Simulation summary

Compound  Symmetry  System  Method  Minimum optical phonon frequency ω_min at the Γ point (imaginary modes negative) [1/cm]
Pb2FeNbO6  Amm2, #38  -  PET-OMat-S (machine-learned potential)  43.67
NiTi  P2_1/m, #11  -4.5% (010) biaxial strain, out-of-plane dimension fixed  DFT (r2SCAN)  167.4